{"formula": "orthorhombic K₂CuPbN₆O₁₂", "sg": "Fmmm, orthorhombic", "case": "neutral V_O defect, supercell size: 44 atoms, reference: pure elements", "xc": "HSE06 hybrid DFT", "remark": "doubtful: it includes the strain energy of another functional's geometry", "defect formation energy [eV]": 2.06}
{"formula": "tetragonal CoNi₂Cu", "sg": "P4/mmm, tetragonal", "case": "neutral Co_Cu defect, supercell size: 32 atoms, reference: pure elements", "xc": "SOGGA", "remark": "doubtful: it includes the strain energy of another functional's geometry", "defect formation energy [eV]": 0.25}
{"formula": "monoclinic ordered Sc₀.₂In₀.₄Al₀.₄N", "sg": "Cm, monoclinic", "case": "neutral In_Al defect (site 2 of 2), supercell size: 30 atoms, reference: pure elements", "xc": "DFT-LDA", "remark": "doubtful: it includes the strain energy of another functional's geometry", "defect formation energy [eV]": 2.70}
{"formula": "monoclinic Pd₃NiSi₄", "sg": "Pm, monoclinic", "case": "neutral V_Pd defect (site 3 of 3), supercell size: 32 atoms, reference: pure elements", "xc": "rev-vdW-DF2", "remark": "doubtful: it includes the strain energy of another functional's geometry", "defect formation energy [eV]": 1.83}
{"formula": "tetragonal CaY₂Pd", "sg": "P4/mmm, tetragonal", "case": "neutral V_Pd defect, supercell size: 32 atoms, reference: pure elements", "xc": "HSE06 hybrid DFT", "remark": "doubtful: it includes the strain energy of another functional's geometry", "defect formation energy [eV]": 2.58}
{"formula": "Au8CuGe2", "sg": "C2/m", "case": "neutral Cu interstitial, 33-atom cell, from the pure elements", "xc": "r2SCAN meta-GGA", "remark": "doubtful: the cells may differ in a second way, such as a distortion that only some of them made, so their differences needn't come from the stated change", "defect formation energy [eV]": 0.41}
{"formula": "orthorhombic barium zinc oxide", "sg": "Cmcm, orthorhombic", "case": "neutral Liᵢ defect, supercell size: 32 atoms, reference: pure elements", "xc": "SevenNet-0+D3(BJ) (machine-learned potential)", "defect formation energy [eV]": -0.19}
{"formula": "rhombohedral MgZn₆Te₇", "sg": "R3m, rhombohedral", "case": "neutral Te_Zn defect (site 6 of 6), supercell size: 42 atoms, reference: pure elements", "xc": "AM05", "remark": "doubtful: it includes the strain energy of another functional's geometry", "defect formation energy [eV]": 2.56}
{"formula": "tetragonal LaCuZnGa₂", "sg": "I4̄m2, tetragonal", "case": "neutral V_Cu defect, supercell size: 25 atoms, reference: pure elements", "xc": "BEEF-vdW", "remark": "doubtful: it includes the strain energy of another functional's geometry", "defect formation energy [eV]": 0.99}
{"formula": "As", "sg": "P-3m1", "case": "neutral N interstitial, 36-atom cell, from the pure elements", "xc": "r2SCAN+D3(BJ)", "defect formation energy [eV]": 2.09}
{"formula": "rhombohedral Mg₅Ni₃O₈", "sg": "R3̄m, rhombohedral", "case": "neutral V_O defect (next to 3 Mg and 3 Ni), supercell size: 32 atoms, reference: pure elements", "xc": "BEEF-vdW", "remark": "doubtful: it includes the strain energy of another functional's geometry", "defect formation energy [eV]": 4.29}
{"formula": "Nb6Mn5Ru", "sg": "Immm", "case": "neutral Nb vacancy (next to 6 Mn, 6 Nb and 2 Ru), 24-atom cell, from the pure elements", "xc": "DFT (PBEsol)", "defect formation energy [eV]": 3.28}